Simulation summary

| Compound | Symmetry | Method | net spin moment [μB/atom] |
|---|---|---|---|
| Tl2BrF | No. 119 | rev-vdW-DF2 | 0.0 |
| KICl2 | No. 123 | r2SCAN+rVV10 | 0.0 |
| LiIn2Sb | No. 123 | DFT (r2SCAN) | 0.0 |
| NaBa2H2I3 | I4/mmm | DFT (r2SCAN) | 0.0 |